Crystal; Space group; Theory; Result
Ti2NbBi; #123; PET-OMat-S (machine-learned potential); bulk modulus K 111 GPa
ZrSn3Te8; #166; HSE06+D3(BJ); bulk modulus K 42 GPa
TaNb2MoP4; #156; DFT (LDA); volume 15.0 Å^3/atom
RbScTe2; #164; MS2; volume 34.4 Å^3/atom